Computed values

We ran r2SCAN+D3(BJ) on a two-dimensional crystal of CaI2 (No. 166) (4-layer slab) and found that its cleaving energy is 0.17 J m⁻².